When AgAuCu2In8 in I4/mmm, no. 139 is calculated with optB88-vdW (remark: doubtful: it includes the strain energy of another functional's geometry), the ΔE_mix vs. P4/mmm AuCuIn4 and P4/mmm AgCuIn4 is 1.355 meV/atom.